[r2SCAN+rVV10 in VASP] single Ir adatom on uncoated InP(110) (remark: this method missed its lab check on barriers; the adatom is metastable, as it's lower once it enters or rearranges the surface; it may sink or react before it hops; it lies within the top layers, so is no ordinary adatom; probably depends on the cell's size): hopping diffusion barrier in the easiest direction = 0.465 eV
[RPBE] lone Al adatom on an Ag-doped Al(111) surface (1/4 of top-layer sites substituted) (remark: not checked against measurements; the added element's arrangement is assumed): hopping diffusion barrier in the easiest direction = 0.254 eV, barrier for exchange with a surface atom = 0.314 eV
[DFT-PBEsol] isolated Re adatom on Cu(100) (remark: the same calculation in r2SCAN+rVV10 missed its lab check on barriers; functionals disagree on its spin): hopping diffusion barrier in the easiest direction = 0.901 eV, barrier for exchange with a surface atom = 0.530 eV
[RPBE] a single Na adatom on Rh(100) (remark: the same calculation in r2SCAN+rVV10 missed its lab check on barriers): hopping diffusion barrier in the easiest direction = 0.114 eV
[DFT-PBEsol] a single Ni adatom on graphene under 3% of biaxial tension (remark: the same calculation in r2SCAN+rVV10 missed its lab check on barriers): hopping diffusion barrier in the easiest direction = 0.457 eV
[DFT-PBEsol] isolated Ni adatom on Pt(100) (remark: the same calculation in r2SCAN+rVV10 missed its lab check on barriers): hopping diffusion barrier in the easiest direction = 1.062 eV, barrier for exchange with a surface atom = 0.729 eV
[HSE06//r2SCAN+rVV10] single Cu adatom on monolayer WS₂ under 1.5% of biaxial tension (remark: the same calculation in r2SCAN+rVV10 missed its lab check on barriers): hopping diffusion barrier in the easiest direction = 0.133 eV
[RPBE] a single V adatom on bare β-Mo2N(001) (remark: the same calculation in r2SCAN+rVV10 missed its lab check on barriers): hopping diffusion barrier in the easiest direction = 0.575 eV
[rev-vdW-DF2] isolated V atom adsorbed on the basal plane of single-layer 1T-ZrS₂ (remark: the same calculation in r2SCAN+rVV10 missed its lab check on barriers): hopping diffusion barrier in the easiest direction = 1.048 eV
[HSE06//r2SCAN+rVV10] a single Ga adatom on bare MgO(100) (remark: the same calculation in r2SCAN+rVV10 missed its lab check on barriers): hopping diffusion barrier in the easiest direction = 0.110 eV
[DFT-PBEsol] a single Nb adatom on W(110) (remark: the same calculation in r2SCAN+rVV10 missed its lab check on barriers): hopping diffusion barrier in the easiest direction = 0.645 eV
[RPBE] isolated Fe adatom on Re(0001) (remark: the same calculation in r2SCAN+rVV10 missed its lab check on barriers): hopping diffusion barrier in the easiest direction = 0.216 eV